Computed values

Crystal & Case & Theory & Remark & Total electron ionization cross section at 50 eV [Å²] & Total electron ionization cross section at 70 eV [Å²] & Total electron ionization cross section at 100 eV [Å²] & Total electron ionization cross section at 200 eV [Å²] & Total electron ionization cross section at 500 eV [Å²] & Total electron ionization cross section at 1000 eV [Å²] \\
\hline
gaseous ZrH3 & name: zirconium trihydride & binary-encounter-Bethe (BEB) theory on Hartree-Fock orbitals with an ωB97M-V threshold & not checked against measurements; Hartree-Fock's electronic state may differ from DFT's & 6.77 & 6.72 & 6.25 & 4.68 & 2.65 & 1.58 \\
gaseous ZnEt(NEtMe) & name: ethyl(ethylmethylamido)zinc & binary-encounter-Bethe (BEB) theory on Hartree-Fock orbitals with an ωB97M-V threshold & not checked against measurements & 17.7 & 18.9 & 18.6 & 15.1 & 9.17 & 5.68 \\
gaseous Rh(EtCp)(C2H4)2 & name: (ethylcyclopentadienyl)bis(ethylene)rhodium & binary-encounter-Bethe (BEB) theory on Hartree-Fock orbitals with an ωB97M-V threshold & not checked against measurements; Hartree-Fock's electronic state may differ from DFT's & 29.9 & 31.8 & 31.0 & 24.8 & 14.6 & 8.89 \\
gaseous BCl(NEt2) & name: chloro(diethylamido)boron & binary-encounter-Bethe (BEB) theory on Hartree-Fock orbitals with an ωB97M-V threshold & not checked against measurements & 16.2 & 17.3 & 16.8 & 13.3 & 7.78 & 4.71 \\
gaseous GaMe2(NC4H8) & name: dimethyl(pyrrolidino)gallium & binary-encounter-Bethe (BEB) theory on Hartree-Fock orbitals with an ωB97M-V threshold & not checked against measurements & 19.8 & 21.1 & 20.6 & 16.5 & 9.89 & 6.08 \\
gaseous TaF3(NH2) & name: amidotrifluorotantalum & binary-encounter-Bethe (BEB) theory on Hartree-Fock orbitals with an ωB97M-V threshold & not checked against measurements; Hartree-Fock's electronic state may differ from DFT's & 7.35 & 8.47 & 8.91 & 7.95 & 5.14 & 3.24 \\
gaseous HfH3 & name: hafnium trihydride & binary-encounter-Bethe (BEB) theory on Hartree-Fock orbitals with an ωB97M-V threshold & not checked against measurements; Hartree-Fock's electronic state may differ from DFT's & 6.66 & 6.59 & 6.09 & 4.54 & 2.56 & 1.53 \\
gaseous GeHEt2 & name: diethylhydridogermanium & binary-encounter-Bethe (BEB) theory on Hartree-Fock orbitals with an ωB97M-V threshold & not checked against measurements & 14.6 & 15.2 & 14.5 & 11.2 & 6.41 & 3.84 \\